First-principles data

| formula | space group | functional | transverse speed of sound in a polycrystal [km/s] | elastic Debye temperature [K] |
|---|---|---|---|---|
| aluminium niobate | #60 | PBEsol | 4.785 | 737.3 |
| Pd3Pt2NiSiGe2 | #6 | MACE-MPA-0 (machine-learned potential) | 1.816 | 249.3 |
| MnFeCo2P2 | Pmn21 | SevenNet-l3i5 (machine-learned potential) | 2.863 | 427.7 |
| LuScTaNbO8 | #3 | PBE | 2.912 | 420.9 |
| SnGeSi4O12 | C2 | rigid-ion Morse (force field) | 2.711 | 366.9 |
| GaAl3As2Sb2 | #6 | PBE+D3 | 2.861 | 317.5 |
| HfSnSiGeO8 | I-4m2 | PBEsol | 3.699 | 552.3 |
| Sc2In2Al3GaN8 | #12 | PET-MAD-S 1.6 (machine-learned potential) | 4.881 | 743.8 |